DFT (PBE) gives Cu2ClBr (space group P3m1) (+1.6% biaxial strain in the (0001) plane) a hole effective mass (harmonic mean over directions) of 0.633 m₀, a strain energy Es of 2.046 meV per atom and a mean biaxial stress (tension positive) of 1.037 GPa.

DFT (PBEsol) predicts that NbRuCoAg (space group Pmmm) has a DOS within ~0.2 eV of EF of 0.663 states/eV per atom, a Fermi-surface average of vF of 2.821 10⁵ m/s, an electron spin polarization in an energy window around EF of -63.97 % and a maximum site-projected spin moment of 0.782 Bohr magnetons.

DFT (PBE) predicts that Mg3SSeTe (space group Imm2) has a volume of 28.4 Å³ per atom.

DFT (PBE) predicts that HfZr3O8 (space group P1) (-4.5% biaxial strain in the (001) plane) has a strain energy Es of 59.94 meV per atom and a mean biaxial stress (tension positive) of -18.13 GPa.

DFT (PBEsol) predicts that Sr2ZrTiO6 (space group #87) (+1% [001] uniaxial strain, lateral dimensions fixed) has a strain energy Es of 1.371 meV per atom and a uniaxial stress σ (positive in tension) of 3.345 GPa.

DFT-LDA predicts that GeSi2 (space group Cm) (+0.75% uniaxial strain along [001]) (remark: doubtful) has an electron band mass of 0.28 m₀.

MACE-MPA-0 (machine-learned potential) gives Sc5InN6 (space group #164) a ΔEf of -1.58 eV per atom.

r2SCAN meta-GGA predicts that HfN (space group #194) has a ρ of 13.89 g/cc, an avg. NN distance rNN of 2.259 angstrom, a unit cell dimension a of 3.134 angstrom, a c lattice constant of 5.412 angstrom and an average distance from the Hf site to its 6 nearest neighbors of 2.259 angstrom. Measurements on HfN (Fm-3m) find a density of 14 g/cm³.